First-principles data

Q: What does r2SCAN meta-GGA give for SrMg2PAs (Cm, No. 8)?
A: The highest zone-centre vibration of the computed cell is 335.6 cm⁻¹.

Q: What does r2SCAN meta-GGA give for K2CaI2Br2 (Cm, No. 8)?
A: The highest zone-centre vibration of the computed cell is 193.9 cm⁻¹ and the energy of mixing from K2CaBr4 and K2CaI4 in the C2/m structure is 6.214 meV/atom.

Q: What does r2SCAN meta-GGA give for KYTe2 (R-3m, No. 166)?
A: The highest zone-centre vibration of the computed cell is 182.8 cm⁻¹.

Q: What does N12 give for CsRbTl2Hg2S4 (P2, No. 3)?
A: The highest zone-centre vibration of the computed cell is 363.0 cm⁻¹.

Task: estimate the HSE06+D3(BJ) result for In2Al2Te5S (Cm, No. 8).
Answer: highest zone-centre vibration of the computed cell 418.5 cm⁻¹

Task: estimate the r2SCAN meta-GGA result for Ca2C4N4SeS3 (P1, No. 1).
Answer: highest zone-centre vibration of the computed cell 2084 cm⁻¹

Q: What does HSE06 hybrid DFT give for CsKAgF5 (Pmmm, No. 47) (remark: doubtful: it relaxed to a cell whose proportions differ from the given one's by over 8%)?
A: The highest zone-centre vibration of the computed cell is 568.8 cm⁻¹ and the energy of mixing from Cs2AgF5 and K2AgF5 in the P4/mmm structure is -0.002 meV/atom.

Task: estimate the SevenNet-0 (machine-learned potential) result for Pd2InGa (Cmmm).
Answer: highest zone-centre vibration of the computed cell 169.3 cm⁻¹

Task: estimate the HSE06 hybrid DFT result for WC-type ZrSe.
Answer: highest zone-centre vibration of the computed cell 257.0 cm⁻¹

Q: What does HSE06 hybrid DFT give for BaSr5Zr6O18 (P-6m2, No. 187)?
A: The highest zone-centre vibration of the computed cell is 880.6 cm⁻¹.

Task: estimate the HSE06 hybrid DFT result for Sr4O3 (P-43m) (remark: doubtful: two programs disagree under PBEsol).
Answer: highest zone-centre vibration of the computed cell 356.8 cm⁻¹

Task: estimate the PET-MAD-S 1.6 (machine-learned potential) result for CdSc4Zr (P4/mmm, No. 123).
Answer: highest zone-centre vibration of the computed cell 206.6 cm⁻¹

Task: estimate the HSE06 hybrid DFT result for RbKCd2Cl4Br2 (I4/mmm, No. 139).
Answer: highest zone-centre vibration of the computed cell 266.3 cm⁻¹

Q: What does r2SCAN meta-GGA give for Rb2K2SrCa3Sb4 (Fmm2, No. 42)?
A: The highest zone-centre vibration of the computed cell is 216.2 cm⁻¹ and the energy of mixing from RbKCa2Sb2 and RbKSr2Sb2 in the P4mm structure is 4.553 meV/atom.

Q: What does HSE03 give for SrZrN2 (R-3m, No. 166)?
A: The highest zone-centre vibration of the computed cell is 605.8 cm⁻¹.

Q: What does r2SCAN meta-GGA give for Pb2Sn2SeS2Te (Cm, No. 8)?
A: The highest zone-centre vibration of the computed cell is 194.3 cm⁻¹ and the energy of mixing from Pb2Sn2S3Te and Pb2Sn2Se3Te in the Cm structure is -1.238 meV/atom.

Task: estimate the DFT-LDA result for ordered Cd0.25Zn0.75Te (Pmm2, No. 25).
Answer: highest zone-centre vibration of the computed cell 194.4 cm⁻¹

Task: estimate the HSE06 hybrid DFT result for Cs2Rb6Te3Se (Fmm2).
Answer: highest zone-centre vibration of the computed cell 90.47 cm⁻¹ and energy of mixing from CsRb3Te2 and CsRb3Se2 in the P-4m2 structure 4.397 meV/atom

Task: estimate the DFT (PBEsol) result for Cs2Na2SeTe (P4mm, No. 99).
Answer: highest zone-centre vibration of the computed cell 197.7 cm⁻¹

Q: What does HSE06 hybrid DFT give for ordered AlP0.75Sb0.25 (Pmm2, No. 25)?
A: The highest zone-centre vibration of the computed cell is 438.8 cm⁻¹.

Q: What does rVV10 give for Sn2SO2 (Cm)?
A: The highest zone-centre vibration of the computed cell is 570.7 cm⁻¹.

Task: estimate the HSE06 hybrid DFT result for KNaTiWN4 (I-4, No. 82).
Answer: highest zone-centre vibration of the computed cell 1048 cm⁻¹ and energy of mixing from K2TiWN4 and Na2TiWN4 in the I-4 structure 22.51 meV/atom

Task: estimate the SevenNet-0 (machine-learned potential) result for V6Mo3MnCr2 (Cmmm).
Answer: highest zone-centre vibration of the computed cell 238.5 cm⁻¹ and energy of mixing from V2MoCr and V2MoMn in the P4/mmm structure -4.533 meV/atom

Q: What does HSE06+D3(BJ) give for MgVBr4 (P2/m)?
A: The highest zone-centre vibration of the computed cell is 295.4 cm⁻¹ and the largest spin moment on one atom is 2.706 μB.